BaLa₉Al₂N₈ [P4/nmm]; DFT-r2SCAN; magnetic moment 0.00 μB per atom
Sr₁₅GeO₁₆ [R3m]; G0W0 with spin-orbit coupling; calculated band gap 4.14 eV
YMoSbO₆ [P4̄2₁m], V_Mo[0] center; r2SCAN+U+rVV10; change of the net moment by a vacancy 0.00 μB
FeAlN [P4/nmm], (110) surface; DFT-r2SCAN; surface energy 1.45 J/m²
Ti₂V₂Mo₆ZnGe₃C₈ [Cm]; DFT-r2SCAN; bulk modulus 231 GPa
BaPtAs₂ [Cmcm]; DFT-r2SCAN; shear modulus 29 GPa; Young's modulus 77 GPa
Hf₆Zr₈N₁₉ [C2/m]; DFT-r2SCAN; volume 13.4 Å³ per atom
Cs2O [P-3m1]; DFT-HSE06; calculated band gap 2.09 eV; vs observed: Cs2O (R-3m): band gap 2.0 eV
TlDy15O23(O2) [P1]; DFT-r2SCAN; Young's modulus 165 GPa
Sr₁₅PdTi₁₆O₄₈ [I4mm]; DFT-HSE06; calculated band gap 3.55 eV
Er₃O₃SeCl [R3̄m]; r2SCAN+rVV10; barrier to sliding 1.12 meV/Å²; barrier to sliding, at the harder gap if there are two 1.12 meV/Å²
Ba₅Sr₁₂ZnFe₁₂N₂₄ [P1]; DFT-HSE06; calculated least direct gap 1.81 eV